Task: estimate the r2SCAN meta-GGA result for monoclinic Sc2InYN4 (P2/m).
Answer: theoretical density 5.771 g/cm^3, average nearest-neighbor distance ⟨dNN⟩ 2.292 Å, lattice parameter along the a axis 5.665 Å, lattice constant b 3.297 Å, lattice constant c 5.725 Å and conventional-cell β 109.8 deg

In the lab, LiAg (CsCl type, Pm-3m) shows a density of 5.99 g/cm³.
Q: What does r2SCAN meta-GGA give for rhombohedral LiAg (R-3m)?
A: The theoretical density is 5.865 g/cm^3, the average nearest-neighbor distance ⟨dNN⟩ is 2.795 Å, the lattice parameter along the a axis is 2.894 Å, the lattice constant c is 13.44 Å and the ⟨d⟩ from the Li site to its 12 NNs is 2.845 Å.

Task: estimate the r2SCAN meta-GGA result for tetragonal ordered Hg0.8Cd0.2S (I-4m2).
Answer: theoretical density 6.891 g/cm^3, average nearest-neighbor distance ⟨dNN⟩ 2.560 Å, lattice parameter along the a axis 4.191 Å, lattice constant c 29.51 Å and ⟨d⟩ from the Hg site to its 4 NNs 2.567 Å

Task: estimate the HSE06 hybrid DFT result for Pb2HgZnS4 (P3m1).
Answer: theoretical density 5.929 g/cm^3, average nearest-neighbor distance ⟨dNN⟩ 2.569 Å, lattice parameter along the a axis 4.085 Å, lattice constant c 15.67 Å and ⟨d⟩ from the Pb site to its 4 NNs 2.853 Å

Task: estimate the r2SCAN meta-GGA result for K2CdGeS4 (I-4).
Answer: theoretical density 3.004 g/cm^3, average nearest-neighbor distance ⟨dNN⟩ 2.516 Å, lattice parameter along the a axis 7.201 Å, lattice constant c 8.347 Å and ⟨d⟩ from the S site to its 2 NNs 2.382 Å

Q: What does DFT (PBEsol) give for cubic LiCdCl3 (Pm-3m)?
A: The theoretical density is 2.795 g/cm^3, the average nearest-neighbor distance ⟨dNN⟩ is 2.771 Å, the lattice parameter along the a axis is 5.118 Å and the ⟨d⟩ from the Li site to its 12 NNs is 3.619 Å.

Task: estimate the r2SCAN meta-GGA result for ZrTiRu (I4mm).
Answer: theoretical density 7.775 g/cm^3, average nearest-neighbor distance ⟨dNN⟩ 2.713 Å, lattice parameter along the a axis 3.176 Å, lattice constant c 10.17 Å and ⟨d⟩ from the Ti site to its 13 NNs 2.953 Å

Task: estimate the r2SCAN meta-GGA result for In7AlP8 (F-43m).
Answer: theoretical density 4.470 g/cm^3, average nearest-neighbor distance ⟨dNN⟩ 2.500 Å, lattice parameter along the a axis 11.70 Å and ⟨d⟩ from the P site to its 4 NNs 2.535 Å

In the lab, unstrained ZnO2 (Pa-3) shows a density of 5.5 g/cm³.
Task: estimate the HSE06 hybrid DFT result for cubic ZnO2 (Pa-3) (+3% (001) biaxial strain).
Answer: theoretical density 5.365 g/cm^3, average nearest-neighbor distance ⟨dNN⟩ 1.657 Å, d_min(O–first shell) 1.456 Å, longest O bond length in the first coordination shell 1.456 Å and εzz (z normal to the (001) plane) -2.539 %

Task: estimate the r2SCAN meta-GGA result for ZrPtGe (P63mc).
Answer: theoretical density 11.05 g/cm^3, average nearest-neighbor distance ⟨dNN⟩ 2.628 Å, lattice parameter along the a axis 4.297 Å, lattice constant c 6.743 Å and shortest distance between platinum and a neighbouring atom 2.576 Å

Task: estimate the r2SCAN meta-GGA result for Ti4AgAl3 (Pmmm).
Answer: theoretical density 4.862 g/cm^3, average nearest-neighbor distance ⟨dNN⟩ 2.794 Å, lattice parameter along the a axis 3.961 Å, lattice constant b 4.129 Å, lattice constant c 7.943 Å and ⟨d⟩ from the Ti site to its 8 NNs 2.829 Å

Task: estimate the HSE06 hybrid DFT result for InSnI2Br (Cm).
Answer: theoretical density 4.407 g/cm^3, average nearest-neighbor distance ⟨dNN⟩ 3.048 Å, lattice parameter along the a axis 15.20 Å, lattice constant b 4.590 Å, lattice constant c 12.98 Å and conventional-cell β 109.2 deg